First-principles data

| Compound | Space group | Theory | Bulk modulus K [GPa] | experimental value |
|---|---|---|---|---|
| AlGa4InP6 | P3m1, #156 | GFN1-xTB (tight binding) | 71 | - |
| Pt2NBr | P-4m2 | optB88-vdW | 114 | - |
| AlZr6SiC4 | P-6m2, #187 | PET-MAD-S 1.6 (machine-learned potential) | 149 | - |
| AlGa2As3 | P3m1, #156 | PBEsol | 71 | - |
| Nb | - | PBEsol | 181 | bulk modulus 170.2 GPa (bcc) |
| TiW2 | Fmmm | CHGNet 0.3.0 (machine-learned potential) | 264 | - |
| Mn3Rh2Al3 | P-6m2 | SevenNet-0 (machine-learned potential) | 138 | - |
| Se | Pm-3m, #221 | PBE+D3(BJ) | 80 | Se (phase not stated): bulk modulus 9.1 GPa (298 K, isothermal) |